First-principles data

HSE06 hybrid DFT gives the Heusler YAu$_{2}$In(110) surface (7.3 Å film) a calculated band gap of 0.00 eV.
In experiments on bulk NiSi (Pnma), the band gap is 0 eV (metallic, no gap). WC predicts that the (110) surface of orthorhombic NiSi (nickel monosilicide) (Pmmn, no. 59) (8.8 Å film) has a calculated band gap of 0.00 eV.